Compound; Space group; Case; Functional; Remark; Result
theta-Al2O3; -; H_i–Ga_Al, charge 0, spin 1/2, on the Al site with 4 O at a mean 1.77 Å, about C1 symmetry, nucleus: O with 2 Al at 1.75 to 1.82 Å and 1 Ga at 1.83 Å, 2.52 Å from the atom with the most spin; PBEsol on HSE06 geometries; this charge is never the stable one; "isotropic hyperfine interaction with the oxygen-17 nucleus -42.8 MHz; anisotropic part b of the ¹⁷O hyperfine interaction (A∥ = a_iso + 2b) -8.30 MHz; eQV_zz/h at the ¹⁷O nucleus 4.41 MHz; N↑ − N↓ in the atom's Voronoi cell 0.051 electrons"
amorphous In-Ga oxide (In:Ga = 1:1); -; "O atom (bonded to 3 In; 3.24 Å from the defect) at an O vacancy (charge 0; the missing O was bonded to 3 In and 1 Ga; nearest metals In at 1.6 Å, In at 2.0 Å, Ga at 2.4 Å, In at 2.4 Å and In at 3.7 Å)"; LAK on r²SCAN geometries; "such values missed their lab check; a learned potential made the glass"; ¹⁷O quadrupolar coupling constant C_Q 4.79 MHz
an antiparallel bilayer of MgBr2 on GaSe midway between AbbA BaC and AbbA CbA stacking; -; sites lettered from the bottom, anions in capitals, strained to a common lattice; r²SCAN+rVV10; not checked against measurements; "total energy relative to the AbbA BaC-stacked bilayer 11.57 meV per unit cell; vdW gap d_vdW (atomic plane to atomic plane) 3.438 Å; change in electrostatic potential from the bottom vacuum to the top vacuum 90.1 mV"
(101) surface of α-cristobalite SiO2 with 4.9 Q³ silanols/nm²; -; band of the O-H stretch of weakly hydrogen-bonded OH bonded to Si and Zn (one mode per cell) at the reacting site after the step Zn-O-H* + Hf(NMe2)4 → Zn-O-Hf(NMe2)3* + HNMe2 (earlier: ZnMe2 binds at O-H and loses Me as CH4, then H2O replaces the grafted group's Me with OH, releasing CH4), simulation cell of 1.6 nm²; PBEsol; "not checked against measurements; the product may have lower forms"; surface-normal component of the infrared intensity per cell 4.3 km/mol
H_i in a-Ga2O3; -; EF at the CBM, referenced to ½H2; HISS; "a learned potential made the glass; the activation energy is too high, to judge by measurements"; spread (σ) between samples of the lowest formation energy plus long-range migration barrier, charge +1 0.18 eV
glassy Y2Si2O7; -; reaction Si-O + NH3 → Si-NH2 + H-O of one molecule with one Si-O bond, attack on the Si of one SiO4 unit, at a 1.65 Å bond selected for a low-lying product, leaving O shared by 1 Si and 2 Y at 92° and 122° to that bond; rev-vdW-DF2 on r²SCAN+rVV10 geometries; "barely checked against measurements; a learned potential made the glass; other bonds change too; probably about 0.2 eV too low, to judge by coupled cluster on molecules; the search is unsure in glasses with a metal"; TS energy (relative to the isolated molecule and bare glass) 2.14 eV
N replacing O, plus added H, near the interface of an amorphous Al2O3 layer on amorphous InGaZnO4; -; at a depth of 6.6 Å in amorphous InGaZnO4 from interface 2; HISS; "one site in one model; a metastable level in HSE06; the glass itself may hold the carrier; includes a wider rearrangement of the stack; its depth differs with its charge; the same calculation in HSE06 missed its lab check"; +2/+1 trap level above the valence band edge of amorphous InGaZnO4 3.17 eV
Si28B24N54C8H10 model of amorphous SiBCN with 8 at.% hydrogen; -; reaction B-C + CH3OH → B-OCH3 + H-C of one molecule with one B-C bond, at one 1.53 Å bond picked for a low transition state, with the attacked B bonded to 2 N and 1 C, and the leaving C to 2 B and 2 Si at angles of 86°, 113° and 129° to the bond, in the product; r²SCAN+rVV10; the glass is a bond-switching model; "net Bader charge of the boron atom under attack 2.30 e; Bader charge q(C) of the leaving atom -2.00 e; QTAIM charge of the molecule's O atom -1.37 e; partial charge (Bader) on the transferred H -0.02 e"
beta-Si3N4; P63/m; P on Si's site next to Ti on Si's site, in its lowest form at each charge; HSE06; "the supercell may bias an open shell's anisotropy; not checked against measurements"; "thermodynamic transition level ε(+1/0) relative to the valence band maximum at a hydrostatic volumetric strain of -1.5% 2.895 eV; thermodynamic transition level ε(+1/0) relative to the valence band maximum at a hydrostatic volumetric strain of +1.5% 2.783 eV; ε(+1/0) − E_VBM at -2% biaxial (001) strain 2.900 eV; ε(+1/0) − E_VBM at +2% biaxial (001) strain 2.765 eV; CTL (+1/0) from the valence band edge at -1% strain, [100] uniaxial loading, most favourable orientation 2.830 eV; CTL (+1/0) from the valence band edge at +1% strain, [100] uniaxial loading, most favourable orientation 2.813 eV"
a bilayer of SnSSe (S-Sn-Se from the bottom) on PtSe2 in AbC BaC stacking; -; sites lettered from the bottom, anions in capitals, strained to a common lattice; HSE06-D3(BJ) on r²SCAN+rVV10 geometries; not checked against measurements; change in electrostatic potential from the bottom vacuum to the top vacuum 275.8 mV
second transition state in the aqueous oxidation of the Si-Si bond of Si(OH)-Si at a corner of a ten-atom cage cut from silicon and capped with H, as on a (111) face (a cluster model of silicon) by H2O2 with HCl; -; "3 further explicit waters, etchant at 1 mol/L, its parts already together, multistep oxidation; at this point: Si-O forms, Si-Si breaks, O-O breaks and H transfer"; B3LYP-D4/C-PCM; -; "internuclear distance of the scissile Si–Si bond to the leaving group 2.434 Å; modulus of the imaginary frequency ωi 434 cm^-1"
amorphous Ga-Zn oxide (Ga:Zn = 1:5); -; "Zn atom (neighbours O at 1.91, 1.98, 2.01 and 2.10 Å; nearest metal Zn at 2.71 Å; 2.88 Å from the defect) at interstitial H (charge +1; as a hydroxyl; nearest metals Zn at 2.4 Å, Zn at 2.5 Å, Zn at 2.5 Å, Zn at 2.6 Å and Zn at 2.8 Å)"; r²SCAN ΔSCF; "not checked against measurements; a learned potential made the glass; includes a lasting rearrangement of the glass; without the cell's charged background, about 0.2 eV higher per unit of positive charge"; core-electron binding energy shift ΔCEBE of Zn 2p from the Zn mean in the defect-free film 0.16 eV